Computed values

Ru/o-Hf₀.₅Zr₀.₅O₂/Ru stack in short circuit ((111)-oriented Pca2_1 film, (0001)-oriented metal), 6 cation planes thick, ordered alloy, hcp Ru strained to fit the film, abrupt single-domain model, polarization counted from cubic fluorite, with Y in place of all the outermost cations and 1/2 O removed for each outermost cation at its top interface, polarized toward the top interface | PBEsol on r2SCAN+rVV10 geometries (remark: the same calculation in HSE06 missed its lab check) | electron barrier height for polarization directed away from the interface 1.51 eV | conduction-band offset from the electrode Fermi level (P toward the interface) 1.78 eV | hole injection barrier at the electrode from which the polarization points away 2.45 eV | hole barrier height for polarization directed toward the interface 2.18 eV
Mo/o-Hf₀.₅Zr₀.₅O₂/Mo stack in short circuit ((001)-oriented Pca2_1 film, (110)-oriented metal), single-domain cation-ordered film of 8 cation layers, sharp interfaces, bcc Mo electrodes strained to the film lattice, P relative to cubic fluorite | LDA on r2SCAN+rVV10 geometries (remark: the same calculation in HSE06 missed its lab check) | electron barrier height for polarization directed away from the interface 1.32 eV | conduction-band offset from the electrode Fermi level (P toward the interface) 1.12 eV | hole injection barrier at the electrode from which the polarization points away 2.66 eV | hole barrier height for polarization directed toward the interface 2.87 eV
Al(111)/wz-Al₀.₆₇Sc₀.₃₃N(0001)/Al(111) heterostructure under short-circuit conditions, 8 cation planes thick, ordered alloy with zigzag chains of the rarer cation, fcc Al strained to fit the film, abrupt single-domain model, with 1/3 N removed for each outermost cation at its top interface, polarized away from the top interface | r2SCAN+rVV10 (remark: the same calculation in HSE06 missed its lab check) | electron barrier height for polarization directed away from the interface 0.78 eV | conduction-band offset from the electrode Fermi level (P toward the interface) 1.12 eV | hole injection barrier at the electrode from which the polarization points away 2.53 eV | hole barrier height for polarization directed toward the interface 2.19 eV
a shorted capacitor of polar (Pca21) Hf0.5Zr0.5O2 (001) between W(111) electrodes, 8 cation planes thick, ordered alloy, bcc W strained to fit the film, abrupt single-domain model, polarization counted from cubic fluorite | PBEsol with a finer k-mesh on r2SCAN+rVV10 geometries (remark: the same calculation in HSE06 missed its lab check; the electrode is strained by up to 6.7%) | electron barrier height for polarization directed away from the interface 1.32 eV | conduction-band offset from the electrode Fermi level (P toward the interface) 1.89 eV | hole injection barrier at the electrode from which the polarization points away 2.75 eV | hole barrier height for polarization directed toward the interface 2.17 eV
tetragonal PbTiO₃(001) thin film (space group P4mm) with platinum (001) top and bottom electrodes shorted together, 9 cation planes thick, ending in TiO2, fcc Pt strained to fit the film, abrupt single-domain model | PBEsol with a finer k-mesh on r2SCAN+rVV10 geometries (remark: the same calculation in HSE06 missed its lab check; the film is so thin that its interfaces distort its middle; a band edge is near the Fermi level in r2SCAN+rVV10, so carriers may spill into the film) | electron barrier height for polarization directed away from the interface 0.60 eV | conduction-band offset from the electrode Fermi level (P toward the interface) -0.01 eV | hole injection barrier at the electrode from which the polarization points away 1.05 eV | hole barrier height for polarization directed toward the interface 1.67 eV
a shorted capacitor of tetragonal (P4mm) BaTiO3 (001) between Pt(001) electrodes, 21 cation planes thick, ending in BaO, fcc Pt strained to fit the film, abrupt single-domain model | HSE06 band edges on the r2SCAN+rVV10 line-up (remark: this method missed its lab check) | electron barrier height for polarization directed away from the interface 1.00 eV | conduction-band offset from the electrode Fermi level (P toward the interface) 1.46 eV | hole injection barrier at the electrode from which the polarization points away 2.34 eV | hole barrier height for polarization directed toward the interface 1.88 eV
a shorted capacitor of tetragonal (P4mm) BaTiO3 (001) between SrO-ended SrRuO3(001) electrodes, 13 cation planes thick, ending in TiO2, cubic perovskite SrRuO3 strained to fit the film, abrupt single-domain model | spin-polarized r2SCAN+rVV10 on geometries relaxed without spin (remark: the same calculation in HSE06 missed its lab check) | electron barrier height for polarization directed away from the interface 0.96 eV | conduction-band offset from the electrode Fermi level (P toward the interface) 0.40 eV | hole injection barrier at the electrode from which the polarization points away 1.24 eV | hole barrier height for polarization directed toward the interface 1.79 eV
tetragonal PbTiO₃(001) film (space group P4mm) between two short-circuited RuO₂-terminated SrRuO₃(001) electrodes, 17 cation planes thick, ending in PbO, cubic perovskite SrRuO3 strained to fit the film, abrupt single-domain model, with Ba in place of all the outermost cations at its top interface, polarized away from the top interface | TASK on r2SCAN+rVV10 geometries (remark: the same calculation in HSE06 missed its lab check; sensitive to spin; a band edge is near the Fermi level in r2SCAN+rVV10, so carriers may spill into the film) | electron barrier height for polarization directed away from the interface 1.90 eV | conduction-band offset from the electrode Fermi level (P toward the interface) 0.24 eV | hole injection barrier at the electrode from which the polarization points away 0.58 eV | hole barrier height for polarization directed toward the interface 2.23 eV
(0001) slab of AlN in the wurtzite structure between the VO₂ faces of shorted SrVO₃(001) electrodes, ferroelectric thickness 8 cation layers, mismatch strain applied to the cubic perovskite SrVO₃, abrupt junctions, one domain | HSE06 band edges on the r2SCAN+rVV10 line-up (remark: this method missed its lab check; an electrode reconstructed; sensitive to spin) | electron barrier height for polarization directed away from the interface 3.54 eV | conduction-band offset from the electrode Fermi level (P toward the interface) 1.92 eV | hole injection barrier at the electrode from which the polarization points away 2.09 eV | hole barrier height for polarization directed toward the interface 3.71 eV
wurtzite-phase AlN (0001) layer between two grounded Re (0001) contacts, 8 cation planes thick, hcp Re strained to fit the film, abrupt single-domain model | self-consistent HSE06 on r2SCAN+rVV10 geometries (remark: the same calculation in HSE06 missed its lab check; a hybrid is unreliable in the metal) | electron barrier height for polarization directed away from the interface 2.92 eV | conduction-band offset from the electrode Fermi level (P toward the interface) 3.07 eV | hole injection barrier at the electrode from which the polarization points away 2.76 eV | hole barrier height for polarization directed toward the interface 2.61 eV
a shorted capacitor of polar (Pca21) ZrO2 (001) between Mo-ended MoN(0001) electrodes, 8 cation planes thick, NiAs-type MoN strained to fit the film, abrupt single-domain model, polarization counted from cubic fluorite | PBEsol with a finer k-mesh on r2SCAN+rVV10 geometries (remark: the same calculation in HSE06 missed its lab check; the electrode is strained by up to 7.6%) | electron barrier height for polarization directed away from the interface 0.98 eV | conduction-band offset from the electrode Fermi level (P toward the interface) 1.64 eV | hole injection barrier at the electrode from which the polarization points away 2.87 eV | hole barrier height for polarization directed toward the interface 2.21 eV
wurtzite-phase GaN (0001) layer between two grounded Co (0001) contacts, 8 cation planes thick, hcp Co strained to fit the film, abrupt single-domain model | r2SCAN+rVV10 (remark: the same calculation in HSE06 missed its lab check; an electrode reconstructed; in GaN, electron barriers came out too high and hole barriers too low) | electron barrier height for polarization directed away from the interface 0.74 eV | conduction-band offset from the electrode Fermi level (P toward the interface) 1.32 eV | hole injection barrier at the electrode from which the polarization points away 1.56 eV | hole barrier height for polarization directed toward the interface 0.98 eV
a shorted capacitor of polar (Pca21) ZrO2 (001) between Zr-ended ZrN(111) electrodes, 8 cation planes thick, rock-salt ZrN strained to fit the film, abrupt single-domain model, polarization counted from cubic fluorite | PBEsol on r2SCAN+rVV10 geometries (remark: the same calculation in HSE06 missed its lab check; the electrode is strained by up to 6.2%; a band edge is near the Fermi level in r2SCAN+rVV10, so carriers may spill into the film) | electron barrier height for polarization directed away from the interface 0.55 eV | conduction-band offset from the electrode Fermi level (P toward the interface) 0.29 eV | hole injection barrier at the electrode from which the polarization points away 3.29 eV | hole barrier height for polarization directed toward the interface 3.56 eV
Al/o-Hf₀.₅Zr₀.₅O₂/Al stack in short circuit ((001)-oriented Pca2_1 film, (110)-oriented metal), monodomain ordered-alloy ferroelectric 8 cation layers thick, fcc Al constrained to its in-plane lattice, abrupt interfaces, polarization with respect to Fm-3m fluorite | PBEsol with a finer k-mesh on r2SCAN+rVV10 geometries (remark: the same calculation in HSE06 missed its lab check; the electrode is strained by up to 6.9%; an electrode reconstructed) | electron barrier height for polarization directed away from the interface 0.84 eV | conduction-band offset from the electrode Fermi level (P toward the interface) 1.15 eV | hole injection barrier at the electrode from which the polarization points away 3.21 eV | hole barrier height for polarization directed toward the interface 2.90 eV
Re/o-ZrO₂/Re stack in short circuit ((001)-oriented Pca2_1 film, (0001)-oriented metal), t = 8 cation layers, hcp Re strained to film, monodomain, abrupt interfaces, P = 0 for cubic fluorite | r2SCAN+rVV10 (remark: the same calculation in HSE06 missed its lab check; the electrode is strained by up to 6.0%) | electron barrier height for polarization directed away from the interface 1.51 eV | conduction-band offset from the electrode Fermi level (P toward the interface) 2.11 eV | hole injection barrier at the electrode from which the polarization points away 2.93 eV | hole barrier height for polarization directed toward the interface 2.33 eV
(0001) slab of AlN in the wurtzite structure between the NbO₂ faces of shorted SrNbO₃(001) electrodes, ferroelectric thickness 8 cation layers, mismatch strain applied to the cubic perovskite SrNbO₃, abrupt junctions, one domain | PBEsol with a finer k-mesh on r2SCAN+rVV10 geometries (remark: the same calculation in HSE06 missed its lab check; the electrode is strained by up to 5.7%; an electrode reconstructed) | electron barrier height for polarization directed away from the interface 2.13 eV | conduction-band offset from the electrode Fermi level (P toward the interface) 1.76 eV | hole injection barrier at the electrode from which the polarization points away 2.08 eV | hole barrier height for polarization directed toward the interface 2.45 eV
Rh(110)/wz-AlN(0001)/Rh(110) heterostructure under short-circuit conditions, 8 cation layers, fcc rhodium pseudomorphic to the film, single ferroelectric domain, abrupt junctions | spin-polarized r2SCAN+rVV10 on geometries relaxed without spin (remark: the same calculation in HSE06 missed its lab check) | electron barrier height for polarization directed away from the interface 3.60 eV | conduction-band offset from the electrode Fermi level (P toward the interface) 2.52 eV | hole injection barrier at the electrode from which the polarization points away 1.30 eV | hole barrier height for polarization directed toward the interface 2.37 eV
(0001)-oriented wurtzite ZnO between short-circuited nitrogen-terminated NbN(111) electrodes, 8 cation layers, mismatch taken up by straining the rock-salt NbN, abrupt interfaces, no domain walls | RPBE on r2SCAN+rVV10 geometries (remark: the same calculation in HSE06 missed its lab check; an electrode reconstructed; sensitive to the k-mesh; carriers spilled into the film in r2SCAN+rVV10, so barriers and fields reflect a pinned band edge, not the interface) | electron barrier height for polarization directed away from the interface -0.65 eV | conduction-band offset from the electrode Fermi level (P toward the interface) -0.13 eV | hole injection barrier at the electrode from which the polarization points away 1.56 eV | hole barrier height for polarization directed toward the interface 1.05 eV
TiC/o-Hf₀.₅Zr₀.₅O₂/TiC stack in short circuit ((001)-oriented Pca2_1 film, Ti-terminated (111) electrodes), cation-ordered monodomain film of 8 cation layers, rocksalt TiC electrodes strained to the film lattice, sharp interfaces, P relative to cubic fluorite | HSE06 band edges on the r2SCAN+rVV10 line-up (remark: this method missed its lab check; the film became distorted at an interface) | electron barrier height for polarization directed away from the interface 1.16 eV | conduction-band offset from the electrode Fermi level (P toward the interface) 0.89 eV | hole injection barrier at the electrode from which the polarization points away 4.58 eV | hole barrier height for polarization directed toward the interface 4.84 eV
W/o-HfO₂/W stack in short circuit ((001)-oriented Pca2_1 film, (110)-oriented metal), body-centred cubic W strained onto a film of 6 cation planes, atomically abrupt contacts, single-domain state, zero of polarisation at cubic fluorite | PBEsol with a finer k-mesh on r2SCAN+rVV10 geometries (remark: the same calculation in HSE06 missed its lab check; the film is so thin that its interfaces distort its middle) | electron barrier height for polarization directed away from the interface 1.64 eV | conduction-band offset from the electrode Fermi level (P toward the interface) 1.88 eV | hole injection barrier at the electrode from which the polarization points away 2.80 eV | hole barrier height for polarization directed toward the interface 2.55 eV
a shorted capacitor of wurtzite GaN (0001) between C-ended TiC(111) electrodes, 8 cation planes thick, rock-salt TiC strained to fit the film, single domain | RPBE on r2SCAN+rVV10 geometries (remark: the same calculation in HSE06 missed its lab check; an interface reacted; a band edge is near the Fermi level in r2SCAN+rVV10, so carriers may spill into the film; in GaN, electron barriers came out too high and hole barriers too low) | electron barrier height for polarization directed away from the interface 0.15 eV | conduction-band offset from the electrode Fermi level (P toward the interface) 1.67 eV | hole injection barrier at the electrode from which the polarization points away 1.83 eV | hole barrier height for polarization directed toward the interface 0.31 eV
a shorted capacitor of wurtzite Al0.67Sc0.33N (0001) between N-ended TaN(111) electrodes, 8 cation planes thick, ordered alloy with zigzag chains of the rarer cation, rock-salt TaN strained to fit the film, abrupt single-domain model | r2SCAN+rVV10 (remark: the same calculation in HSE06 missed its lab check; the electrode is strained by up to 5.4%; an electrode reconstructed) | electron barrier height for polarization directed away from the interface 1.34 eV | conduction-band offset from the electrode Fermi level (P toward the interface) 1.29 eV | hole injection barrier at the electrode from which the polarization points away 2.00 eV | hole barrier height for polarization directed toward the interface 2.05 eV
tetragonal KNbO₃(001) thin film (space group P4mm) with aluminum (001) top and bottom electrodes shorted together, 16 cation planes thick, ending in NbO2 below and KO above, fcc Al strained to fit the film, abrupt single-domain model, polarized away from the top interface | LDA on r2SCAN+rVV10 geometries (remark: the same calculation in HSE06 missed its lab check; an electrode reconstructed; sensitive to the k-mesh; carriers spilled into the film in r2SCAN+rVV10, so barriers and fields reflect a pinned band edge, not the interface) | electron barrier height for polarization directed away from the interface -0.13 eV | conduction-band offset from the electrode Fermi level (P toward the interface) -0.44 eV | hole injection barrier at the electrode from which the polarization points away 1.65 eV | hole barrier height for polarization directed toward the interface 1.96 eV
(0001)-oriented wurtzite AlN between short-circuited carbon-terminated TaC(111) electrodes, 8 cation layers, mismatch taken up by straining the rock-salt TaC, abrupt interfaces, no domain walls | r2SCAN+rVV10 (remark: the same calculation in HSE06 missed its lab check) | electron barrier height for polarization directed away from the interface 1.66 eV | conduction-band offset from the electrode Fermi level (P toward the interface) 3.34 eV | hole injection barrier at the electrode from which the polarization points away 3.31 eV | hole barrier height for polarization directed toward the interface 1.63 eV